r²SCAN run on Hf3Pd2In3 (P-62m), (10-10) surface, 6.4 Å film finished: computed band gap = 0.00 eV
HLE16 run on In4GaPAs4(010) surface (#8), 6.3 Å thick finished: E_vac − E_CBM = 4.78 eV
r²SCAN+D3(BJ) run on La4Ir2Rh(110) surface (#12), 12.2 Å thick finished: WF = 2.55 eV
PBEsol run on WP4(001) surface (#15), 8.1 Å thick finished: D(E) averaged from about 0.2 eV below to about 0.2 eV above EF = 0.417 states/eV per atom